Cu2SeI (R3m) by rev-vdW-DF2 -> total magnetic moment per atom 0.00 μ_B/atom
strontium tin selenide (Sr2SnSe3) (C2/c) by r²SCAN -> calculated electronic band gap 2.03 eV
Ti2Cu2P3 (R-3m), (01-15) surface by r²SCAN -> work function 4.53 eV
Cs3Ga7Si6Sb4 (111) surface (F-43m) by r2SCAN+rVV10 -> E_surf 0.59 J m-2